DFT results

monoclinic HfO₂ (space group No. 14), complex of a F-on-O substitution and a Ba-on-Hf substitution, -1 charge state, on the oxygen site with 3 hafnium neighbors between 2.04 and 2.14 Å / r2SCAN meta-GGA (remark: such values missed their lab check, which had only other elements; the frozen core may make Hf's shifts 10 to 20% too large) / initial-state Hf 4f BE shift vs. pristine bulk (one atom, 2.7 Å from defect center) 0.04 eV / initial-state Hf 4f BE shift vs. pristine bulk (one atom, 3.1 Å from defect center) 0.10 eV
HfSiO₄ (space group No. 141), complex of an interstitial H atom and the O vacancy, charge state +1 / r2SCAN meta-GGA (remark: such values missed their lab check, which had only other elements; the H fills the vacancy; the frozen core may make Hf's shifts 10 to 20% too large) / initial-state Hf 4f BE shift vs. pristine bulk (one atom, 2.3 Å from defect center) 0.58 eV / initial-state Hf 4f BE shift vs. pristine bulk (one atom, 2.5 Å from defect center) 0.45 eV